Simulation summary

Task: estimate the HSE result for ZrGe (010) (#63) (20.1-Å-thick slab).
Answer: work function 3.36 eV

Q: What does r²SCAN give for the (001) surface of RuAl8 (I4/mmm) (7.8 Å film)?
A: The mean distance to the nearest neighbour is 2.612 Å, the distance between the film's outermost nuclei is 6.104 Å and the shortest distance between two atoms is 2.424 Å.